polar orthorhombic (Pca21) ZrO2 with Si on 3.12% of the cation sites and Ce on 3.12% of the cation sites, stress-free, one quasi-random Zr30SiCeO64 cell, single domain, axis 1 the long one and 3 along the polarization as counted from fluorite / LDA (remark: not checked against measurements) / elastic constant C11: 365 GPa / elastic constant C22: 384 GPa / elastic constant C33: 373 GPa / elastic constant C23: 137 GPa / elastic constant C13: 125 GPa / elastic constant C12: 152 GPa
HfO2 (space group Pca21), Sr on Hf's site next to interstitial H, charge -3, C1 symmetry, local vibrational mode: the 2nd highest of 3 / r2SCAN / share of the mode's kinetic energy (on the defect's H): 0.96
a-InGaZnO4 (6.9 OH/nm²), band of the Ga-O stretch of O bonded to Ga and Si (mixed with the symmetric Si-C stretch of CH3 bonded to Si; Si-O stretch of O bonded to Ga and Si; one mode per cell) at the reacting site before the step O-H* + O-SiMe2(NMe2)* → (O)2SiMe2* + HNMe2 (earlier: SiMe2(NMe2)2 binds at O-H and loses NMe2 as HNMe2), simulation cell of 1.2 nm² / rev-vdW-DF2 (remark: not checked against measurements; one small patch, and a learned potential made the glass) / infrared intensity (per cell, field normal to the surface): 0.9 km/mol
C (carbon) (space group #227), complex formed by a substitutional tin atom and a substitutional oxygen atom, charge +1, spin 1/2, about Cs symmetry, nucleus: C with 3 C at 1.49 to 1.51 Å, with the most spin / DD-PBE0 on HSE06 geometries / isotropic ¹³C hyperfine coupling a: 116 MHz / axial ¹³C hyperfine coupling b (A∥ = a + 2b): 71.7 MHz / net spin on the atom (in its Voronoi cell): 0.615 electrons
theta-aluminium oxide, complex formed by a nitrogen-for-oxygen substitution and a magnesium-for-aluminum substitution, charge +1, spin 1/2, on the O site with 3 Al at a mean 1.83 Å and the Al site with 6 O at a mean 1.93 Å, about C1 symmetry, nucleus: Al with 5 O at 1.87 to 1.93 Å and 1 N at 2.10 Å, 2.1 Å from the atom with the most spin / HSE06 (remark: the isotropic part lacks core polarization) / isotropic ²⁷Al hyperfine coupling a: -13.1 MHz / axial ²⁷Al hyperfine coupling b (A∥ = a + 2b): 1.21 MHz
In2O3(001) (bixbyite, Ia-3) with an amorphous Al2O3 overlayer, O vacancy with added Cl (charge +1; 2.1 Å into the amorphous Al2O3 from the interface; nearest its centre are Cl at 0.0 Å, Al at 2.2 Å and Al at 2.4 Å) in a stack / PBEsol on HSE06 geometries (remark: atoms' shifts narrowly missed their lab check; one small model of the interface; includes a wider rearrangement of the stack) / initial-state O 1s binding-energy shift caused by the defect (one atom 3.3 Å from the defect's centre, the lower in value of 2 sorts there): 0.25 eV / initial-state O 1s binding-energy shift caused by the defect (one atom 3.3 Å from the defect's centre, the higher in value of 2 sorts there): 0.31 eV
F adsorbed on clean Ir(100), coverage 3.4 nm⁻², reaction HF(g) → F(surface) + 1/2 H2(g), cell area 1.18 nm² / rev-vdW-DF2//r2SCAN+rVV10 (remark: r2SCAN+rVV10 missed its lab check) / mean reaction energy (from zero up to this coverage): -0.04 eV
rock-salt magnesia, complex formed by a scandium-for-magnesium substitution and a lithium-for-magnesium substitution, charge +1, spin 1/2, about Cs symmetry, nucleus: Mg with 6 O at 2.01 to 2.21 Å, 2.21 Å from the atom with the most spin / HSE06 (remark: HSE06, which gave the structure, may spread the hole too far) / quadrupole coupling eQVzz/h of ²⁵Mg: 4.89 MHz / field-gradient asymmetry η: 0.02 / net spin on the atom (in its Voronoi cell): 0.003 electrons / net s spin on the atom (in its PAW sphere): -0.003 electrons / net d spin on the atom (in its PAW sphere): 0.002 electrons